When SbSBr [Pnma] is calculated with r2SCAN+rVV10, the hole mass (harmonic mean over directions) is 0.738 m_e. When orthorhombic HNiO<sub>2</sub> [Cmcm] is calculated with GGA-PBEsol, the density of states within about 0.2 eV of the Fermi level is 0.366 states/eV per atom. When paraelectric lithium niobate is calculated with GGA-PBEsol (remark: doubtful), the mean electron effective mass is 0.57 electron masses. When tetragonal RbMnTe<sub>2</sub> [I-4m2] (+3% equibiaxial strain in (001)) is calculated with GGA-PBE, the net magnetic moment is 1.00 μB per atom. When monoclinic K<sub>2</sub>SnGeCl<sub>6</sub> [Pm] is calculated with HSE06@PBE, the calculated band gap is 3.86 eV. We ran HSE on Cs6Cl5Br [Cmmm] and found that its calculated smallest direct gap is 6.176 eV. When rutile-type tungsten dioxide is calculated with LDA, the density of states within about 0.2 eV of the Fermi level is 0.242 states/eV per atom. We ran rev-vdW-DF2 on rhombohedral AlBPSb [R3m] and found that its lattice constant a is 3.161 Å, its lattice constant c is 25.81 Å, its density is 4.251 g/cm³ and its mean distance to the nearest neighbour is 2.171 Å. We ran r²SCAN on CoRhAl [Pmmm] and found that its density of states within about 0.2 eV of the Fermi level is 0.587 states/eV per atom, its mean Fermi velocity is 4.952 10⁵ m/s, its spin polarisation near the Fermi level is -50.23 % and its largest spin moment on one atom is 2.200 μB. We ran PET-OMat-S (machine-learned potential) on Pt4GeSi3 [R3m] and found that its volume is 15.6 Å³ per atom. We ran GGA-PBEsol on hexagonal WN<sub>2</sub> (tungsten dinitride) [P-6m2] (uniaxially strained by +2% along [1-100], zero transverse strain) (remark: without LO-TO splitting) and found that its highest zone-center phonon frequency is 1062 cm⁻¹. When orthorhombic Nb<sub>3</sub>VCN<sub>3</sub> [Pmm2] is calculated with GGA-PBE, the density of states within about 0.2 eV of the Fermi level is 0.558 states/eV per atom.